crystal; symmetry; case; method; remark; electron affinity χ [eV]
ordered W₀.₅Mo₀.₅S₁.₅Te₀.₅; Cm, No. 8; atomically thin sheet, 1 layer; r2SCAN+D3(BJ); doubtful; 4.57